First-principles data

Formula & Symmetry & Theory & Result \\
\hline
NaAc$_{2}$WO$_{6}$ & R$\bar{3}$ & r2SCAN+U & mean Bader basin volume V$_{Bader}$ of Na 7.0 Å³; mean Bader basin volume V$_{Bader}$ of Ac 21.3 Å³; mean Bader basin volume V$_{Bader}$ of W 9.3 Å³; mean Bader basin volume V$_{Bader}$ of O 13.6 Å³ \\
ScHf$_{2}$In$_{3}$ & P4/mmm & r2SCAN & average volume per atom 21.6 Å^3/atom \\
K3La3ZrS8 & R-3m & r2SCAN+rVV10 & average Bader charge of K 0.82 e; average Bader charge of La 1.92 e; average Bader charge of Zr 2.23 e; average Bader charge of S -1.31 e \\
V2Rh3 & Immm & r2SCAN & C$_{abs}$/V of a small sphere in water (400–700 nm) 6.0 μm²/μm³; C$_{abs}$/V of a small sphere in water (700–1350 nm) 2.9 μm²/μm³ \\